Calculated properties

When K2PtF6 (potassium hexafluoroplatinate) (Fm-3m) is calculated with PET-MAD-S 1.6 (machine-learned potential), the modulus of rigidity (Hill average) is 13.11 GPa, the polycrystalline Young's modulus (Hill) is 32.99 GPa, the C11 is 39.85 GPa, the C12 is 14.16 GPa, the C44 is 13.29 GPa and the Poisson's ratio (Voigt–Reuss–Hill average) is 0.258.